Computed values

1. pristine GaAs (110) facet, surface As atom (bonded to 3 Ga, and to C of the adsorbate; 0.5 Å below the adsorbate-free surface's top heavy atom) beside intact adsorbed hexafluorobutadiene, adsorbate coverage of 0.74 per nm²: r2SCAN on r2SCAN+rVV10 geometries net Bader charge of the arsenic atom in the ground state -0.23 e, QTAIM charge of As in the presence of the core hole, including the hole's charge -0.33 e
2. cristobalite-like GeSe2 (I-42d), interstitial Ag: HSE06 (remark: a lower state may be missing; a further charge may be stable; this method missed its lab check) maximum stable charge state 1 e, lowest stable net charge -1 e
3. Ru(CO)4 adsorbed on the CO-precovered Al-terminated RuAl(100) surface (7.4 CO/nm²), slab area 1.07 × 10⁻¹⁴ cm² per cell: RPBE//rev-vdW-DF2 (remark: the same calculation in rev-vdW-DF2 missed its lab check on clean surfaces; an adsorbed state may be short-lived; it may split as it lands) change in adsorbate binding energy from the clean surface (positive = weakened, negative = strengthened) 1.76 eV
4. non-crystalline Ga2O3, 72 Ga atoms, sample 7, generated by quenching, no defect introduced: LAK on r2SCAN geometries (remark: such values missed their lab check; a learned potential made the glass) mean absolute C_Q(⁷¹Ga) (all sites) 16.7 MHz, mean gallium-71 quadrupolar coupling magnitude C_Q for the 37 atoms with 4 oxygen nearest neighbours 16.7 MHz, mean gallium-71 quadrupolar coupling magnitude C_Q for the 29 atoms with 5 oxygen nearest neighbours 16.9 MHz, mean gallium-71 quadrupolar coupling magnitude C_Q for the 6 atoms with 6 oxygen nearest neighbours 15.8 MHz
5. HfS2 (P-3m1) with P on 5.56% of the S sites (1.7×10²¹ cm⁻³), bulk layered material, ordered neutral dopants, lattice constants fixed at pristine r2SCAN+rVV10 values, SOC neglected: TASK on r2SCAN+rVV10 geometries (remark: the same calculation in HSE06 missed its lab check) Drude optical mass parallel to c for the rigid valence bands of the undoped host with the same number of holes 0.657 m_0, conductivity effective mass perpendicular to c for the undoped host with rigid bands at the same hole concentration 1.23 m_0
6. 2H-molybdenum disulphide, Cl_S-O_S associate, 2H polytype, at the measured lattice, charge 0, Cs symmetry, atom: the defect's O, with 3 Mo as neighbours: r2SCAN single-atom spring constant k_max along the stiffest direction with all other atoms clamped 14.3 eV/Å², on-site IFC (intermediate axis, other atoms fixed) 13.4 eV/Å², minimum principal value of the onsite force-constant tensor Φii (all other atoms clamped) 13.3 eV/Å²
7. gas-phase dissociation AlMe2(NC4H8) → AlMe(NC4H8) + CH3, ligand: pyrrolidino: ωB97M-V//ωB97X-D3(BJ) (remark: not checked against measurements) bond dissociation energy D_0 3.70 eV
8. a 2-atom Zn cluster on Si(111), with one CH3 on each top Si atom, lowest form found, unreacted with the surface: rev-vdW-DF2 (remark: the same calculation in r2SCAN+rVV10 missed its lab check; a cluster fell apart in this method) binding energy per atom relative to isolated adatoms (positive = bound) 0.02 eV, E_(N−1) + E1 − EN (adsorbed clusters and isolated adatom) 0.04 eV, E_form per atom (vs. bulk metal) 0.99 eV, cohesive energy per atom of the adsorbed cluster, including its bonding to the surface, vs. free atoms (positive = bound) 0.11 eV
9. short-circuited TaN(111)/Hf0.5Zr0.5O2(001)/TaN(111) capacitor with a polar Pca2_1 film and Ta-terminated electrodes, 8 cation planes thick, ordered alloy, rock-salt TaN strained to fit the film, abrupt single-domain model, polarization counted from cubic fluorite, with 1 O added for each outermost cation at its top interface: TASK on r2SCAN+rVV10 geometries (remark: not checked against measurements; an electrode reconstructed; such voltages were far off in lab checks, mostly with the wrong sign) built-in voltage Vbi (top minus bottom electron barrier, D = 0) -0.70 V
10. Cu2O (Pn-3m), interstitial Pt, with the pure elements as reservoirs: HSE06 (remark: a lower state may be missing; a hybrid suits this metal reservoir poorly; not checked against measurements) ΔHf (EF = E_VBM + Eg/2) 3.00 eV, energetically most favorable charge state, Fermi level halfway between VBM and CBM 0.00 e, E_f(q = 0, EF = E_VBM) 3.00 eV
11. amorphous Ga-Zn oxide (Ga:Zn = 1:5), O atom (bonded to 1 Ga and 3 Zn; 3.13 Å from the defect) at an O vacancy (charge +2; the missing O was bonded to 4 Zn; nearest metals Zn at 1.9 Å, Zn at 2.0 Å, Zn at 2.3 Å, Zn at 2.4 Å and Ga at 2.9 Å): LAK on r2SCAN geometries (remark: such values missed their lab check; a learned potential made the glass) ¹⁷O quadrupolar coupling constant C_Q -2.00 MHz
12. elementary step Al(Me-amd)I2* → AlI2* + Me-amd* on the Al-terminated NiAl(100) surface, Me-amd: N,N'-dimethylacetamidinate: harmonic transition-state theory on r2SCAN+rVV10//rev-vdW-DF2 (remark: the same calculation in rev-vdW-DF2 missed its lab check on barriers; an adsorbate has partly split; the surface itself rearranges; only an estimate, as no saddle converged; further bonds break past the saddle) log10 kb (s⁻¹ per site, unit coverages) at 300 °C 3.7